amorphous SiO2 with 4.1 OH/nm², reaction [C5H15N2Si]* + Ru(tmm)(CO)3 → [C5H15N2Si]Ru(tmm)(CO)2* + CO (Ru(tmm)(CO)3 = tricarbonyl(trimethylenemethane)ruthenium) at a full inhibitor layer of tris(dimethylamino)(methyl)silane (bound by SiMe(NMe2)3 + H* → SiC5H15N2* + C2H7N; 1.4 per nm²), less one molecule per cell,, 1.45 nm² cell, gas at 10 Pa by transition-state theory on optB88-vdW//r2SCAN+rVV10 (remark: not checked against measurements; an unconfirmed saddle; one patch of a glass that a learned potential made; the slab has a lower form; with estimated vibrations) -> log k (base 10, k in s⁻¹) for the surface reaction from the adsorbed state at 250 °C -11.1